First-principles data

crystal & symmetry & theory & result \\
\hline
SrZrP2 & R-3m, rhombohedral & Boltzmann equation in r²SCAN & relative coherence contribution to the lattice thermal conductivity at 600 K (BTE, r2SCAN) 3.00 %; mean fractional phonon linewidth at T = 600 K from r²SCAN Boltzmann transport calculations 2.20 % \\
NaHf4N5 & Immm & DFT (PBEsol) & ρ_ph(300 K) along the most conductive axis 25.63 μΩ·cm; ρ_max/ρ_min over crystal directions 5.27; Ziman resistivity ρ_e-ph at T = 77 K 4.17 μΩ·cm; phonon-limited (1/ρ)(dρ/dT) at T = 300 K 0.430 % per K; electron momentum relaxation time at 300 K (Drude model) 6.6 fs; DFT-PBEsol intraband plasma frequency 4.53 eV \\